crystal	symmetry	functional	colour CIELAB (L*)	colour CIELAB (a*)	colour CIELAB (b*)	colour CIELAB (C*)
RhPt2Si	C2/m	r2SCAN	80	0.00	1	1
V2MnCo3Ga2	Pn-3m	r2SCAN	82	-5	-2	5
Pd12La4Ge	Im-3m	r2SCAN	73	-1	-3	3
Pt5ZrSi	P4/mmm	r2SCAN	80	2	-3	4
Sn2Rh3Ca	P6mm	r2SCAN	79	6	7	9
AlZn8	I4/mmm	r2SCAN	91	0.00	-3	3
RhNi4Mo	F-43m	r2SCAN	88	0.00	7	7
ordered Ag2Te0.5S0.5	C2/c	r2SCAN	64	1	3	4
Sn2Au8Cu	Immm	r2SCAN	87	0.00	5	5
Pd3La2Ge2	C2/m	r2SCAN	75	4	-1	4
PdAsS	Pca21	r2SCAN	73	4	3	5
Zn7Cu5Hf	Imm2	r2SCAN	84	2	14	14